Calculated properties

hexagonal YRuGa [No. 187], neutral Va(Y), 36-atom cell / GGA-PBEsol / N(E) within ~0.4 eV of E_F 0.640 states/eV per atom
tetragonal Sc5Bi4Te [No. 87], neutral Va(Bi), 30-atom cell / r2SCAN+D3(BJ) / N(E) within ~0.4 eV of E_F 0.427 states/eV per atom
Ag2WSe4, sheet / r2SCAN+rVV10 / electron affinity (EA) 3.99 eV
LaRhSi [P213], (001) surface, 9.5 Å film / r²SCAN / work function Φ 3.18 eV